Simulation summary

compound; space group; system; functional; result
TiZrSi; No. 63; -; PET-OMAD-S (machine-learned potential); "shear modulus (Hill average) 67.81 GPa; Young's modulus (Hill average) 171.1 GPa; highest zone-centre vibration of the computed cell 402.5 cm⁻¹"
AgAuPdSn; No. 31; -; MACE-MPA-0 (machine-learned potential); "shear modulus (Hill average) 17.44 GPa; Young's modulus (Hill average) 49.28 GPa; highest zone-centre vibration of the computed cell 139.1 cm⁻¹; Poisson's ratio (Hill average) 0.413; longitudinal speed of sound in a polycrystal 3.127 km/s; transverse speed of sound in a polycrystal 1.206 km/s"
PtPdTe2Se2; No. 10; 1/1 SL; PET-MAD-S 1.6 (machine-learned potential); "shear modulus (Hill average) 24.60 GPa; Young's modulus (Hill average) 62.50 GPa; highest zone-centre vibration of the computed cell 215.3 cm⁻¹"
OsAsP; No. 18; 2/2 SL; PET-OMat-S (machine-learned potential); "shear modulus (Hill average) 114.8 GPa; Young's modulus (Hill average) 285.4 GPa; Poisson's ratio (Hill average) 0.244; longitudinal speed of sound in a polycrystal 5.787 km/s; transverse speed of sound in a polycrystal 3.370 km/s; elastic Debye temperature 439.7 K"